We ran LDA on monoclinic WK₂O₂F₄ (C2/m) (remark: doubtful: it includes the strain energy of another functional's geometry) and found that its formation energy per atom is -2.76 eV per atom.